Simulation summary

Compound	Symmetry	Method	Remark	Energy relative to the Fmm2 order [meV/atom]
Ag₂SbGaTe₄	Aem2	AM05	doubtful: it includes the strain energy of another functional's geometry	27.75
Ag₂HgGeSe₂Te₂	P1	OFR2	doubtful: it includes the strain energy of another functional's geometry	34.78